Computed values

crystal; space group; theory; remark; result
C10H6CuN4NiS4; P42/mmc; r2SCAN+rVV10; -; "DOS effective mass m_d* of the conduction band 6.5 mₑ; conduction-band effective DOS at 300 K 4.2e+20 per cm³; spacing of the two lowest conduction bands in the spin channel of the CBM 0.00 eV; effective hole mass 1.3 mₑ; effective hole mass for density of states calculations 1.4 mₑ; N_V (300 K) 4.2e+19 per cm³"
AlCrMgS4; Imma; r²SCAN; -; "∂E_g/∂p 14.9 meV/GPa; calculated volume deformation potential of the band gap a_V -1.31 eV; calculated rate of change of the minimum vertical gap with the natural logarithm of volume -0.81 eV; logarithmic derivative of the magnetic moment with respect to volume 0.33; bulk modulus 87.6 GPa"
ordered Hf0.25Ti0.75N; Pm-3m; r²SCAN; metallic, and in good metals electrons carry most of the heat; "electronic part of the thermal conductivity at 300 K derived from the electrical resistivity via the W–F law 34 W m⁻¹ K⁻¹; B/G ratio 1.52; longitudinal wave velocity 8.35 km/s; transverse speed of sound 4.94 km/s; average sound velocity 5.48 km/s; Debye temperature (Θ_D) 754 K; minimum lattice contribution to the thermal conductivity 2.2 W m⁻¹ K⁻¹"
B2Co5InMg2; P4/mbm; r²SCAN; -; V/N 12 Å³ per atom
Fe3Ir; P63/mmc; r²SCAN; -; "shortest Fe–Fe bond length 2.58 Å; nearest-neighbour Fe–Ir distance 2.59 Å"
ordered Sr0.25Ca0.75Ge0.25Si0.75; Pmm2; r²SCAN; -; "unscreened intraband plasma energy 2.50 eV; unscreened plasma energy (minimum over polarisation directions) 1.68 eV; first (lowest) plasmon energy 12.80 eV; solar absorptance α_s (opaque) 63 %; luminous transmittance T_lum for a 10 nm thin film 33 %; hyperbolic window width 0.02 eV"
Ti6Sn2Si; P-62m; r²SCAN; -; "avg. Bader vol. (Ti) 12.9 Å3; avg. Bader vol. (Sn) 29.8 Å3; avg. Bader vol. (Si) 23.9 Å3"
AlS3Te; P21/c; r2SCAN+rVV10; -; "ΔE_hull 67 meV atom⁻¹; E_coh 3.66 eV/atom; density 3.33 g/cm^3; DFT+SOC formation energy -0.559 eV/atom"